Computed values

| formula | space group | case | theory | remark | result |
|---|---|---|---|---|---|
| FrCsPb2F6 | Fm-3m | biaxial ε_∥ = -1.6%, (111) plane | PBEsol | - | atomic volume 22.2 Å^3/atom |
| YZn | Cmcm | - | HSE06 | - | density of states within about 0.2 eV of the Fermi energy 0.747 states/eV per atom; mean magnitude of the group velocity on the Fermi surface 3.664 10⁵ m/s |
| TiAu3 | Pm-3m | - | EAM (force field) | - | isotropic shear modulus μ (Hill approximation) 24.72 GPa; E_Hill 70.11 GPa; single-crystal elastic constant C11 158.3 GPa; single-crystal elastic constant C12 134.5 GPa; single-crystal elastic constant C44 40.08 GPa; VRH Poisson's ratio 0.418 |
| Fe3PbSb2 | P-6m2 | - | PBEsol | without LO-TO splitting | ω_max(Γ) 225 cm⁻¹ |
| Sr4P3N | Cm | - | HSE06 | - | calculated bandgap 0.00 eV |
| CsHO | Cmc21 | - | r2SCAN | doubtful: two programs disagree under PBEsol; without LO-TO splitting | ω_max(Γ) 3623 cm⁻¹ |
| BiInO3 | Pna21 | - | r2SCAN+D4 | - | wavenumber of the lowest-lying optical phonon at the Brillouin zone centre (negative if imaginary) 66.21 cm⁻¹; mean high-frequency relative permittivity 5.461; directionally averaged long-wavelength refractive index 2.337 |
| ZrSe2 | C2/m | lattice fixed to that of ZrS2 | r2SCAN | - | mean NN distance 2.619 Å; average distance from the Se site to its 3 nearest neighbors 2.628 Å |